Computed values

Q: What does r2SCAN give for a Zr_Sc center (3-fold site) in Sc₄InN₃ (P6₃/mmc) (substituted fraction x = 1/24)?
A: The unit-cell parameter a is 3.229 Å, the length of lattice vector c is 25.15 Å, the average distance from the impurity site to the 3 nearest atoms is 2.181 Å and the relative variation of the volume per atom is 0.140 %.

Task: estimate the PBEsol result for RbInBr2 (C2/c).
Answer: static k value 15

Q: What does HSE06 give for a neutral S_Sn center in Cd₂SnS₂Se (P3m1) (supercell of 24 atoms)?
A: The computed largest energy gap near the Fermi level is 0.729 eV and the computed highest occupied to lowest unoccupied eigenvalue gap is 0.729 eV.

Task: estimate the HSE06 result for a neutral V_As center (site 2 of 2) in Ga₆AlP₅As₂ (Cm) (supercell of 42 atoms).
Answer: average nearest-neighbor outward relaxation at the defect site -0.177 Å and maximum displacement of a host atom from its unrelaxed position 0.518 Å

Q: What does r2SCAN give for a neutral V_Ag center in Pd₂Ag₂Al (I4/mmm) (25-atom supercell, elemental reference states)?
A: The energy of formation is 1.0 eV.

Task: estimate the HSE06 result for the (1 0 0) surface plane of ZrCuGeAs (P4/nmm) (5.5 Å thick layer).
Answer: work function Φ 4.7 eV

Task: estimate the r2SCAN result for a neutral V_Hf center (14-fold site) in Hf₆Zr₂Mn (P6̄2m) (supercell of 27 atoms).
Answer: maximum displacement of a host atom from its unrelaxed position 0.534 Å

Q: What does PBEsol give for the (1 1 0) surface plane of TiNi₂Sn (Fm3̄m) (8.5 Å thick layer) (remark: doubtful)?
A: The density of states within about 0.2 eV of the Fermi energy is 0.872 states/eV per atom.

Task: estimate the r2SCAN result for a neutral Mg vacancy in MgAgSn (I4/mmm) (30-atom cell).
Answer: density of states within about 0.4 eV of the Fermi energy 0.344 states/eV per atom

Task: estimate the r2SCAN+D4 result for a C_N center (site 1 of 2) in Al₄N₃P (Cmc2₁) (substituted fraction x = 1/18).
Answer: net spin magnetisation per cell 1 μB and largest local magnetic moment (spin contribution) 0.361 μB

Task: estimate the r2SCAN+rVV10 result for an Al_Zn center in MnZnGa₂ (P4/mmm) (substituted fraction x = 1/8).
Answer: density of states within about 0.4 eV of the Fermi energy 0.241 states/eV per atom, net spin magnetisation per cell 0.001 μB and largest local magnetic moment (spin contribution) 3.655 μB

Q: What does HSE06+D3(BJ) give for Mo₃WTe₈ (Pm)?
A: The density of states within about 0.4 eV of the Fermi energy is 0.220 states/eV per atom.